Computed values

- amorphous 4:2:3 indium-gallium-zinc oxide, O atom (bonded to 3 In; to 3 In and 1 Zn without the defect; 2.70 Å from the defect) at an O vacancy (charge +2; the missing O was bonded to 2 In and 1 Zn; nearest metals Zn at 2.0 Å, In at 2.4 Å, In at 2.6 Å, In at 3.1 Å and Zn at 3.1 Å): LAK on r²SCAN geometries (remark: such values missed their lab check; a learned potential made the glass) oxygen-17 quadrupolar coupling C_Q 3.35 MHz
- amorphous Ga2O3, O atom (bonded to 3 Ga; 3.48 Å from the defect) at an O vacancy (charge +2; the missing O was bonded to 3 Ga; nearest metals Ga at 2.2 Å, Ga at 2.3 Å, Ga at 2.7 Å, Ga at 3.3 Å and Ga at 3.8 Å): LAK on r²SCAN geometries (remark: such values missed their lab check; a learned potential made the glass) oxygen-17 quadrupolar coupling C_Q 4.76 MHz
- amorphous In-Ga-Zn oxide (In:Ga:Zn = 1:3:2), O atom (bonded to 1 In and 2 Ga; 2.56 Å from the defect) at interstitial H (charge -1; as H on metal; nearest metals In at 1.8 Å, Zn at 2.2 Å, Zn at 2.9 Å, Zn at 2.9 Å and Ga at 3.1 Å): HSE06 on r²SCAN geometries (remark: such values missed their lab check; a learned potential made the glass; usually not the lowest form at this charge; includes a lasting rearrangement of the glass) oxygen-17 quadrupolar coupling C_Q 4.80 MHz
- amorphous InGaZnO$_{4}$ cooled from the melt at 270 K/ps, O atom (bonded to 2 In and 2 Zn; 3.83 Å from the defect) at an O vacancy holding two H (charge 0; as two H on metals; the missing O was bonded to 2 In and 1 Ga; nearest metals Ga at 1.8 Å, In at 2.3 Å, Zn at 2.8 Å, In at 2.9 Å and Zn at 3.5 Å): LAK on r²SCAN geometries (remark: such values missed their lab check; a learned potential made the glass; includes a lasting rearrangement of the glass) oxygen-17 quadrupolar coupling C_Q 1.61 MHz
- a-InZnO (In:Zn = 1:3), O atom (bonded to 2 In and 2 Zn; 2.69 Å from the defect) at interstitial H (charge -1; as a hydroxyl; nearest metals In at 2.3 Å, Zn at 2.4 Å, Zn at 2.6 Å, In at 2.7 Å and Zn at 2.7 Å): LAK on r²SCAN geometries (remark: such values missed their lab check; a learned potential made the glass; it may ionize in a larger cell; metals trap two of the electrons, and in HSE06 such forms are almost never as stable as charge +1) oxygen-17 quadrupolar coupling C_Q 2.51 MHz
- amorphous Ga-Zn oxide (Ga:Zn = 1:5), O atom (bonded to 3 Zn; 3.74 Å from the defect) at an O vacancy (charge +2; the missing O was bonded to 4 Zn; nearest metals Zn at 2.3 Å, Zn at 2.7 Å, Zn at 2.8 Å, Zn at 3.4 Å and Zn at 3.7 Å): r2SCAN (remark: such values missed their lab check; a learned potential made the glass) oxygen-17 quadrupolar coupling C_Q 3.95 MHz, EFG tensor asymmetry 0.27
- amorphous 1:2:1 indium-gallium-zinc oxide, O atom (bonded to 3 Ga; 3.82 Å from the defect) at interstitial H (charge -1; as a hydroxyl; nearest metals Ga at 2.4 Å, Zn at 2.5 Å, Zn at 2.5 Å, In at 2.6 Å and Ga at 2.8 Å): HSE06 on r²SCAN geometries (remark: such values missed their lab check; a learned potential made the glass; metals trap two of the electrons, and in HSE06 such forms are almost never as stable as charge +1) oxygen-17 quadrupolar coupling C_Q 5.46 MHz
- amorphous 2:3:1 indium-gallium-zinc oxide, O atom (bonded to 2 In and 2 Ga at 1.84 to 2.53 Å), defect-free, quenched sample 1: HSE06 on r²SCAN geometries (remark: such values missed their lab check; a learned potential made the glass) oxygen-17 quadrupolar coupling C_Q 3.96 MHz
- amorphous In-Ga-Zn oxide (In:Ga:Zn = 2:1:1), O atom (bonded to 2 In and 1 Ga; 2.94 Å from the defect) at an O vacancy holding one H (charge +1; as H on metal; the missing O was bonded to 4 In; nearest metals In at 2.0 Å, In at 2.3 Å, In at 2.5 Å, In at 2.7 Å and In at 3.6 Å): r2SCAN (remark: such values missed their lab check; a learned potential made the glass) oxygen-17 quadrupolar coupling C_Q 5.92 MHz, EFG tensor asymmetry 0.52
- amorphous 1:1:2 indium-gallium-zinc oxide, O atom (of a hydroxyl; neighbours Ga at 2.04 Å (which has 5 O), Zn at 2.12 Å (4 O), Zn at 2.16 Å (4 O); H at 0.969 Å; 0.97 Å from the defect) at interstitial H (charge -1; as a hydroxyl; nearest metals Ga at 2.3 Å, Zn at 2.4 Å, Zn at 2.5 Å, Zn at 2.5 Å and In at 3.1 Å): LAK on r²SCAN geometries (remark: such values missed their lab check; a learned potential made the glass; it may ionize in a larger cell; metals trap two of the electrons, and in HSE06 such forms are almost never as stable as charge +1) oxygen-17 quadrupolar coupling C_Q -6.27 MHz, EFG tensor asymmetry 0.23
- amorphous 3:1:2 indium-gallium-zinc oxide, O atom (bonded to 1 In and 2 Ga; 3.29 Å from the defect) at interstitial H (charge -1; as H on metal; nearest metals In at 1.8 Å, In at 2.1 Å, Zn at 2.6 Å, Ga at 3.1 Å and In at 3.2 Å): LAK on r²SCAN geometries (remark: such values missed their lab check; a learned potential made the glass; usually not the lowest form at this charge) oxygen-17 quadrupolar coupling C_Q 5.08 MHz
- amorphous 1:1:4 indium-gallium-zinc oxide, O atom (bonded to 1 Ga and 2 Zn; 3.14 Å from the defect) at interstitial H (charge -1; as H on metal; nearest metals Zn at 1.7 Å, In at 1.8 Å, Zn at 2.6 Å, Ga at 3.2 Å and Zn at 3.2 Å): r2SCAN (remark: such values missed their lab check; a learned potential made the glass; usually not the lowest form at this charge) oxygen-17 quadrupolar coupling C_Q 3.65 MHz, EFG tensor asymmetry 0.81
- a-GaZnO (Ga:Zn = 2:1), O atom (bonded to 3 Ga; 3.12 Å from the defect) at an O vacancy holding one H (charge +1; as H on metal; the missing O was bonded to 3 Ga; nearest metals Ga at 1.8 Å, Ga at 2.0 Å, Ga at 2.3 Å, Ga at 3.3 Å and Zn at 3.4 Å): r2SCAN (remark: such values missed their lab check; a learned potential made the glass) oxygen-17 quadrupolar coupling C_Q 5.72 MHz, EFG tensor asymmetry 0.08
- amorphous 3:1:1 indium-gallium-zinc oxide, O atom (bonded to 1 In, 1 Ga and 1 Zn at 1.80 to 2.17 Å), defect-free, quenched sample 4: LAK on r²SCAN geometries (remark: such values missed their lab check; a learned potential made the glass) oxygen-17 quadrupolar coupling C_Q 4.50 MHz
- amorphous In-Ga oxide (In:Ga = 1:1), O atom (bonded to 1 In and 2 Ga at 1.93 to 2.18 Å), defect-free, quenched sample 1: r²SCAN with semicore states (remark: such values missed their lab check; a learned potential made the glass) oxygen-17 quadrupolar coupling C_Q 4.87 MHz
- amorphous In-Ga-Zn oxide (In:Ga:Zn = 2:2:1), O atom (bonded to 1 In, 1 Ga and 1 Zn; 2.69 Å from the defect) at interstitial H (charge -1; as H on metal; nearest metals Ga at 1.8 Å, In at 1.9 Å, Ga at 2.8 Å, In at 3.1 Å and In at 3.3 Å): LAK on r²SCAN geometries (remark: such values missed their lab check; a learned potential made the glass; usually not the lowest form at this charge) oxygen-17 quadrupolar coupling C_Q 4.83 MHz